Calculated properties

Formula	System	Functional	Remark	Effective piezoelectric coefficient d33,f of a clamped film along the film normal [pm/V]
wurtzite AlN with B on 8.33% of the cation sites	(0001) film at -3% biaxial strain, one quasi-random Al44B4N48 cell, single domain	DFT-PBEsol	the same calculation in r2SCAN+rVV10 missed its lab check	1.96
polar orthorhombic (Pca21) ZrO2 with Ti on 6.25% of the cation sites	(111) film at 0% biaxial strain, one quasi-random Zr30Ti2O64 cell, single domain, axis 1 the long one and 3 along the polarization as counted from fluorite	DFT (LDA)	not checked against measurements	-1.33
polar Pca2₁ phase of Hf₀.₅Zr₀.₅O₂ with 3.12 cat.% Ba and compensating vacancies on 1.56% of O sites	(111) film at +3% biaxial strain, one quasi-random Zr16Hf15BaO63 cell, single domain, axis 1 the long one and 3 along the polarization as counted from fluorite	DFT (r2SCAN)	not checked against measurements; functionals disagree widely	-2.45
Ce-doped polar orthorhombic ZrO₂ (Pca2₁) with Ce on 6.25% of cation sites	(111) film at -1% biaxial strain, one quasi-random Zr30Ce2O64 cell, single domain, axis 1 the long one and 3 along the polarization as counted from fluorite	DFT (LDA)	not checked against measurements	-3.00
polar Pca2₁ phase of Hf₀.₅Zr₀.₅O₂ with 12.5 cat.% Sc and compensating vacancies on 3.12% of O sites	(001) film at +2% biaxial strain, one quasi-random Hf14Zr14Sc4O62 cell, single domain, axis 1 the long one and 3 along the polarization as counted from fluorite	DFT-PBEsol	not checked against measurements	-4.78
wz-ZnO with a cation-site Mg concentration of 50%	(0001) film at +1% biaxial strain, one quasi-random Zn24Mg24O48 cell, single domain	DFT (LDA)	the same calculation in r2SCAN+rVV10 missed its lab check	11.14
Ti-doped polar orthorhombic HfO₂ (Pca2₁) with Ti on 6.25% of cation sites	(001) film at -3% biaxial strain, one quasi-random Hf30Ti2O64 cell, single domain, axis 1 the long one and 3 along the polarization as counted from fluorite	DFT-PBEsol	not checked against measurements	-0.70
(Ca, Hf)-codoped w-GaN with Ca on 8.33% and Hf on 8.33% of cation sites	(0001) film at -2% biaxial strain, one quasi-random Ga40Ca4Hf4N48 cell, single domain	DFT-PBEsol	the same calculation in r2SCAN+rVV10 missed its lab check	2.23